With r2SCAN+rVV10 shifted to the HSE06 gap, we obtain for Na3TmCl6 (R-3) a refractive index for 589 nm light polarised normal to the c axis of 1.66 and a n_c(589 nm) of 1.67. With r2SCAN shifted to the HSE06 gap, we obtain for orthorhombic TaAm2ScO7 (Imma) a n_∞ of 2.15, an electronic dielectric constant of 4.60, a n(589 nm) of 2.24, a long-wavelength birefringence of 0.075, a birefringence at a wavelength of 589 nm of 0.104 and an optical absorption edge at 1 μm⁻¹ (direct transitions only) of 2.75 eV.